Calculations on La2Cu2AlInGa4 (space group Pmm2) with r²SCAN+rVV10+SOC yield a formation energy of -0.59 eV per atom.
Calculations on L10 NiPt (space group P4/mmm) with r²SCAN+SOC yield a magnetic moment of 0.60 μB per atom. In the lab, NiPt (disordered, Fm-3m) shows a saturation moment per atom of 0.25 μB (disordered, vibrating sample magnetometer).
With WC, we obtain for Sn4PbO9 (space group C2) a formation energy of -1.49 eV per atom.
Calculations on Mg2ScPd3 (space group P4/mmm) with PET-OMat-S (machine-learned potential) yield a formation energy of -0.79 eV per atom.
Calculations on Cu2C2N2TeSe (space group P3m1) with HLE16 yield a hole mass (harmonic mean over directions) of 0.664 m_e and a median energy of the optical transitions of 6.099 eV.
With GW (G0W0@r²SCAN), we obtain for C10H6S2 (space group P-1) a theoretical smallest direct gap of 4.579 eV.
With AM05, we obtain for AgAlF6 (space group R-3) (-2% [0001] uniaxial strain) (remark: doubtful: the average over energy may be far from the value at the Fermi level itself, and can even change the other way) a density of states within about 0.2 eV of the Fermi level of 1.330 states/eV per atom.
With PBEsol, we obtain for Ti3CoS6 (space group R-3) a volume of 15.6 Å³ per atom.